{"formula": "OH-terminated amorphous SiO2 (4.1 OH nm⁻²)", "case": "reaction W(CO)6 → W(CO)5* + CO at a full inhibitor layer of (dimethylamino)trimethylsilane (bound by SiMe3(NMe2) + H* → SiC3H9* + C2H7N; 2.8 per nm²), less one molecule per cell,, lateral cell area 1.45 nm², under 10 Pa of gas", "xc": "transition-state theory on r2SCAN+rVV10", "remark": "not checked against measurements; one patch of a glass that a learned potential made; the slab has a lower form; with estimated vibrations", "log10 of the net rate per site in s⁻¹, ignoring competing reactions (150 °C)": -14.1, "log10 of the net rate per site in s⁻¹, ignoring competing reactions (250 °C)": -11.5, "log10 of the net rate per site in s⁻¹, ignoring competing reactions (350 °C)": -9.7}
{"formula": "bare Mo(110)", "case": "reaction ZnEt2 → C4H9Zn* + H* (by C-H scission; ZnEt2 = diethylzinc), 1.12 nm² cell, gas at 10 Pa", "xc": "transition-state theory on r2SCAN+rVV10", "remark": "this method missed its lab check on sticking probabilities; other bonds change too; with estimated vibrations", "log10 of the net rate per site in s⁻¹, ignoring competing reactions (150 °C)": 4.4, "log10 of the net rate per site in s⁻¹, ignoring competing reactions (250 °C)": 4.3, "log10 of the net rate per site in s⁻¹, ignoring competing reactions (350 °C)": 4.3, "log10 of the net rate per site in s⁻¹, ignoring competing reactions (450 °C)": 4.2}
{"formula": "a-Si3N4 with 4.3 NH2/nm² and 4.3 NH/nm²", "case": "reaction [C6H4N3]* + Ru(tmm)(CO)3 → [C6H4N3]Ru(tmm)(CO)2* + CO (Ru(tmm)(CO)3 = tricarbonyl(trimethylenemethane)ruthenium) at a full inhibitor layer of benzotriazole (bound by benzotriazole + NH2* → C6H4N3* + NH3; 3.4 per nm²), lateral cell area 1.16 nm², under 10 Pa of gas", "xc": "transition-state theory on r2SCAN+rVV10", "remark": "not checked against measurements; from a constrained structure, not a true saddle; its edge-sharing tetrahedra may be unusually reactive; one patch of a glass that a learned potential made; the final products' energy is unknown; the slab has a lower form; with estimated vibrations", "log10 of the net rate per site in s⁻¹, ignoring competing reactions (150 °C)": -41.5, "log10 of the net rate per site in s⁻¹, ignoring competing reactions (250 °C)": -33.6, "log10 of the net rate per site in s⁻¹, ignoring competing reactions (350 °C)": -28.2}
{"formula": "OH-terminated amorphous Al2O3 (7.2 OH nm⁻²)", "case": "reaction [C4H4N]* + MoCl5 → Cl* + [C4H4N]MoCl4 at a full inhibitor layer of pyrrole (bound by pyrrole + OH* → C4H4N* + H2O; 2.7 per nm²), lateral cell area 1.11 nm², under 10 Pa of gas", "xc": "transition-state theory on r2SCAN+rVV10", "remark": "not checked against measurements; from a constrained structure, not a true saddle; one patch of a glass that a learned potential made; the slab has a lower form; with estimated vibrations", "log10 of the net rate per site in s⁻¹, ignoring competing reactions (250 °C)": -5.8, "log10 of the net rate per site in s⁻¹, ignoring competing reactions (400 °C)": -5.1, "log10 of the net rate per site in s⁻¹, ignoring competing reactions (550 °C)": -4.6}
{"formula": "OH-terminated amorphous HfO2 (6.7 OH nm⁻²)", "case": "reaction O-H* + Hf(MeCp)2Me(OMe) → O-Hf(MeCp)2(OMe)* + CH4 (Hf(MeCp)2Me(OMe) = methoxo(methyl)bis(methylcyclopentadienyl)hafnium) at a full inhibitor layer of butylphosphonic acid (bound by BuPO3H2 + OH* → PC4H10O3* + H2O; 3.3 per nm²), lateral cell area 1.19 nm², under 10 Pa of gas", "xc": "transition-state theory on r2SCAN+rVV10", "remark": "not checked against measurements; a spectator ligand has slipped on or left its metal; an unconfirmed saddle; one patch of a glass that a learned potential made; the separated products may be too high; with estimated vibrations", "log10 of the net rate per site in s⁻¹, ignoring competing reactions (150 °C)": -24.8, "log10 of the net rate per site in s⁻¹, ignoring competing reactions (250 °C)": -21.0, "log10 of the net rate per site in s⁻¹, ignoring competing reactions (350 °C)": -18.4}
{"formula": "clean Ru(0001) surface", "case": "reaction PhNMe2 → C8H10N* + H* (by C-H scission; PhNMe2 = N,N-dimethylaniline), lateral cell area 1.01 nm², under 10 Pa of gas", "xc": "transition-state theory on optB88-vdW//r2SCAN+rVV10", "remark": "r2SCAN+rVV10 missed its lab check on sticking probabilities; assumes that the H is carried off", "log10 of the net rate per site in s⁻¹, ignoring competing reactions (150 °C)": 4.2, "log10 of the net rate per site in s⁻¹, ignoring competing reactions (250 °C)": 4.3, "log10 of the net rate per site in s⁻¹, ignoring competing reactions (350 °C)": 4.3, "log10 of the net rate per site in s⁻¹, ignoring competing reactions (450 °C)": 4.3}
{"formula": "clean W(110) surface", "case": "reaction BuSH → C4H9* + S* + H* (in which further bonds part too; BuSH = butanethiol), lateral cell area 1.13 nm², under 10 Pa of gas", "xc": "transition-state theory on rev-vdW-DF2//r2SCAN+rVV10", "remark": "this method missed its lab check on sticking probabilities; a lower path may exist; other bonds change too; with estimated vibrations", "log10 of the net rate per site in s⁻¹, ignoring competing reactions (150 °C)": 3.0, "log10 of the net rate per site in s⁻¹, ignoring competing reactions (250 °C)": 4.3, "log10 of the net rate per site in s⁻¹, ignoring competing reactions (350 °C)": 4.3, "log10 of the net rate per site in s⁻¹, ignoring competing reactions (450 °C)": 4.3}